rutile TiO<sub>2</sub> with 2 Al_Ti and 1 V_O per 16-f.u. cell (lowest arrangement found, (101) film at +1% biaxial strain, space group P1) was studied in PBEsol (remark: not checked against measurements; the rutile cell can't hold a distortion that may lower it; for one orientation of the dopants), where its deformation energy vs. the unstressed lattice equals 5.9 meV per formula unit and its average in-plane stress (tensile positive) equals 3.0 GPa. Within PBEsol, anatase TiO2 ((001) film at 0% biaxial strain, space group I41/amd) (remark: not checked against measurements) is found to have a deformation energy vs. the unstressed lattice of 0.0 meV per formula unit and an average in-plane stress (tensile positive) of 0.0 GPa. Within r2SCAN+rVV10, perovskite-type CaTiO<sub>3</sub> ((001) film at -3% biaxial strain, space group Pm) (remark: not checked against measurements) is found to have a deformation energy vs. the unstressed lattice of 112.0 meV per formula unit and an average in-plane stress (tensile positive) of -10.8 GPa. a cell of 16 MgO formula units in the NaCl structure with 4 Be substituting for Mg (one quasi-random cell, (001) film at 0% biaxial strain, space group P1) was studied in LDA (remark: not checked against measurements), where its deformation energy vs. the unstressed lattice equals 0.0 meV per formula unit and its average in-plane stress (tensile positive) equals 0.0 GPa. Ruddlesden-Popper Sr3Zr2O7 ((001) film at +2% biaxial strain, space group Cmc21) was studied in r2SCAN+rVV10 (remark: not checked against measurements), where its deformation energy vs. the unstressed lattice equals 94.0 meV per formula unit and its average in-plane stress (tensile positive) equals 4.3 GPa. Within r2SCAN+rVV10, perovskite-type BaZrO<sub>3</sub> ((110) film at 0% biaxial strain, space group C2/c) (remark: not checked against measurements; its symmetry isn't settled) is found to have a deformation energy vs. the unstressed lattice of 0.1 meV per formula unit and an average in-plane stress (tensile positive) of 0.0 GPa. Within LDA, rutile-structured TiO<sub>2</sub> ((110) film strained 50% of the way to the lattice of RhO2, space group Cmm2) (remark: not checked against measurements; its symmetry isn't settled) is found to have a deformation energy vs. the unstressed lattice of 22.8 meV per formula unit, an average in-plane stress (tensile positive) of 2.8 GPa, an in-plane misfit strain from the basal lattice constant (tensile positive) of -1.35 % and an in-plane misfit strain from the c lattice constant (tensile positive) of 2.43 %. Within r2SCAN+rVV10, perovskite KTaO3 ((001) film at +1% biaxial strain, space group Amm2) (remark: not checked against measurements) is found to have a deformation energy vs. the unstressed lattice of 17.8 meV per formula unit and an average in-plane stress (tensile positive) of 4.0 GPa. Within PBEsol, rock-salt MgO with 1 Be for Mg in 16 formula units ((111) film at -1% biaxial strain, space group Cm) (remark: not checked against measurements) is found to have a deformation energy vs. the unstressed lattice of 2.8 meV per formula unit and an average in-plane stress (tensile positive) of -3.0 GPa. Within LDA, a rutile TiO<sub>2</sub> supercell (8 formula units) with 1 Zr substituting for Ti ((101) film clamped to the lattice of SnO2, space group P1) (remark: not checked against measurements; for one orientation of the dopants) is found to have a deformation energy vs. the unstressed lattice of 87.4 meV per formula unit, an average in-plane stress (tensile positive) of 10.2 GPa, an in-plane misfit strain from the basal lattice constant (tensile positive) of 2.95 % and an in-plane misfit strain from the c lattice constant (tensile positive) of 7.83 %. Within r2SCAN+rVV10, rutile TiO<sub>2</sub> with 2 Sc_Ti and 1 V_O per 8-f.u. cell (lowest arrangement found, (110) film at 0% biaxial strain, space group Imm2) (remark: not checked against measurements; for one orientation of the dopants) is found to have a deformation energy vs. the unstressed lattice of 0.0 meV per formula unit and an average in-plane stress (tensile positive) of 0.0 GPa. the 4-formula-unit SrTiO<sub>3</sub> perovskite supercell with 3 Ba substituted for Sr (lowest arrangement found, (111) film at -2% biaxial strain, space group Pm) was studied in LDA (remark: not checked against measurements; for one orientation of the dopants), where its deformation energy vs. the unstressed lattice equals 57.2 meV per formula unit and its average in-plane stress (tensile positive) equals -8.1 GPa. the 4-formula-unit SrTiO<sub>3</sub> perovskite supercell with 1 Ba substituted for Sr ((111) film at -2% biaxial strain, space group Pm) was studied in LDA (remark: not checked against measurements; for one orientation of the dopants), where its deformation energy vs. the unstressed lattice equals 56.7 meV per formula unit and its average in-plane stress (tensile positive) equals -8.1 GPa. rutile TiO<sub>2</sub> with 2 La_Ti and 1 V_O per 8-f.u. cell (lowest arrangement found, (001) film at 0% biaxial strain, space group P1) was studied in PBEsol (remark: not checked against measurements; the rutile cell is partly reconstructed), where its deformation energy vs. the unstressed lattice equals 0.0 meV per formula unit and its average in-plane stress (tensile positive) equals 0.0 GPa. Within LDA, perovskite-type LaAlO<sub>3</sub> ((001) film at +3% biaxial strain, space group Imma) (remark: not checked against measurements) is found to have a deformation energy vs. the unstressed lattice of 99.0 meV per formula unit and an average in-plane stress (tensile positive) of 9.9 GPa. rutile TiO2 with 1 Mg for Ti and 1 O vacancy in 8 formula units (lowest arrangement found, (110) film at +2% biaxial strain, space group P1) was studied in r2SCAN+rVV10 (remark: not checked against measurements; for one orientation of the dopants), where its deformation energy vs. the unstressed lattice equals 32.2 meV per formula unit and its average in-plane stress (tensile positive) equals 7.1 GPa. perovskite SrTiO3 with 3 Ba for Sr in 4 formula units (lowest arrangement found, (001) film clamped to the lattice of LaNiO3, space group P4mm) was studied in LDA (remark: not checked against measurements; for one orientation of the dopants), where its deformation energy vs. the unstressed lattice equals 212.8 meV per formula unit, its average in-plane stress (tensile positive) equals -12.9 GPa and its biaxial epitaxial strain η (negative = compressive, positive = tensile) equals -4.23 %. the 4-formula-unit SrTiO<sub>3</sub> perovskite supercell with 1 Zr substituted for Ti ((001) film at +3% biaxial strain, space group P1) was studied in LDA (remark: not checked against measurements; for one orientation of the dopants), where its deformation energy vs. the unstressed lattice equals 93.2 meV per formula unit and its average in-plane stress (tensile positive) equals 6.5 GPa. perovskite-type GdScO<sub>3</sub> ((001) film at 0% biaxial strain, space group P21/m) was studied in LDA (remark: not checked against measurements; functionals give different space groups), where its deformation energy vs. the unstressed lattice equals 0.1 meV per formula unit and its average in-plane stress (tensile positive) equals 0.0 GPa. perovskite SrSnO3 ((001) film at +2% biaxial strain, space group Pnma) was studied in r2SCAN+rVV10 (remark: not checked against measurements), where its deformation energy vs. the unstressed lattice equals 46.0 meV per formula unit and its average in-plane stress (tensile positive) equals 5.7 GPa. rutile TiO<sub>2</sub> with 2 Ga_Ti and 1 V_O per 8-f.u. cell (lowest arrangement found, (101) film clamped to the lattice of RuO2, space group P1) was studied in r2SCAN+rVV10 (remark: not checked against measurements; for one orientation of the dopants), where its deformation energy vs. the unstressed lattice equals 13.0 meV per formula unit, its average in-plane stress (tensile positive) equals -4.4 GPa, its in-plane misfit strain from the basal lattice constant (tensile positive) equals -2.50 % and its in-plane misfit strain from the c lattice constant (tensile positive) equals 4.45 %. rutile TiO<sub>2</sub> with 2 Ga_Ti and 1 V_O per 8-f.u. cell (lowest arrangement found, (110) film clamped to the lattice of SnO2, space group P1) was studied in r2SCAN+rVV10 (remark: not checked against measurements; for one orientation of the dopants), where its deformation energy vs. the unstressed lattice equals 209.2 meV per formula unit, its average in-plane stress (tensile positive) equals 13.3 GPa, its in-plane misfit strain from the basal lattice constant (tensile positive) equals 3.64 % and its in-plane misfit strain from the c lattice constant (tensile positive) equals 7.64 %. Within LDA, Ruddlesden-Popper-type Sr<sub>3</sub>Ti<sub>2</sub>O<sub>7</sub> ((001) film clamped to the lattice of SrRuO3, space group I4/mmm) (remark: not checked against measurements) is found to have a deformation energy vs. the unstressed lattice of 4.5 meV per formula unit, an average in-plane stress (tensile positive) of 1.3 GPa and a biaxial epitaxial strain η (negative = compressive, positive = tensile) of 0.38 %. Within LDA, rutile TiO<sub>2</sub> with 2 Al_Ti and 1 V_O per 8-f.u. cell (lowest arrangement found, (100) film at 0% biaxial strain, space group Cm) (remark: not checked against measurements) is found to have a deformation energy vs. the unstressed lattice of 0.0 meV per formula unit and an average in-plane stress (tensile positive) of 0.0 GPa. rock-salt MgO ((001) film clamped to the lattice of NbN, space group I4/mmm) was studied in LDA (remark: not checked against measurements), where its deformation energy vs. the unstressed lattice equals 77.7 meV per formula unit, its average in-plane stress (tensile positive) equals 13.0 GPa and its biaxial epitaxial strain η (negative = compressive, positive = tensile) equals 4.72 %. Within PBEsol, rutile TiO<sub>2</sub> with 2 Y_Ti and 1 V_O per 8-f.u. cell (lowest arrangement found, (101) film clamped to the lattice of MoO2, space group P1) (remark: not checked against measurements) is found to have a deformation energy vs. the unstressed lattice of 5.8 meV per formula unit, an average in-plane stress (tensile positive) of -0.2 GPa, an in-plane misfit strain from the basal lattice constant (tensile positive) of 2.06 % and an in-plane misfit strain from the c lattice constant (tensile positive) of -11.12 %. Within LDA, perovskite SrTiO3 with 1 La for Sr and 1 Al for Ti in 4 formula units (lowest arrangement found, (001) film at +2% biaxial strain, space group P1) (remark: not checked against measurements; for one orientation of the dopants; its symmetry isn't settled) is found to have a deformation energy vs. the unstressed lattice of 56.6 meV per formula unit and an average in-plane stress (tensile positive) of 6.6 GPa. perovskite BaSnO3 ((111) film at -2% biaxial strain, space group C2/c) was studied in LDA (remark: not checked against measurements; its symmetry isn't settled), where its deformation energy vs. the unstressed lattice equals 57.1 meV per formula unit and its average in-plane stress (tensile positive) equals -6.9 GPa. rutile-structured TiO<sub>2</sub> ((111) film clamped to the lattice of SnO2, space group Cc) was studied in PBEsol (remark: not checked against measurements), where its deformation energy vs. the unstressed lattice equals 140.6 meV per formula unit, its average in-plane stress (tensile positive) equals 11.0 GPa, its in-plane misfit strain from the basal lattice constant (tensile positive) equals 3.83 % and its in-plane misfit strain from the c lattice constant (tensile positive) equals 9.26 %. Ruddlesden-Popper-type Sr<sub>5</sub>Ti<sub>4</sub>O<sub>13</sub> ((001) film at -2% biaxial strain, space group Ccce) was studied in PBEsol (remark: not checked against measurements), where its deformation energy vs. the unstressed lattice equals 210.7 meV per formula unit and its average in-plane stress (tensile positive) equals -6.2 GPa. rutile TiO2 with 1 Al for Ti and 1 F for O in 8 formula units (lowest arrangement found, (110) film clamped to the lattice of RuO2, space group Cm) was studied in LDA (remark: not checked against measurements), where its deformation energy vs. the unstressed lattice equals 94.0 meV per formula unit, its average in-plane stress (tensile positive) equals 6.4 GPa, its in-plane misfit strain from the basal lattice constant (tensile positive) equals -2.36 % and its in-plane misfit strain from the c lattice constant (tensile positive) equals 5.59 %. Within LDA, an anatase cell of 8 TiO<sub>2</sub> units with 1 of its titanium atoms replaced by zirconium ((001) film at 0% biaxial strain, space group P-42m) (remark: not checked against measurements) is found to have a deformation energy vs. the unstressed lattice of 0.0 meV per formula unit and an average in-plane stress (tensile positive) of 0.0 GPa.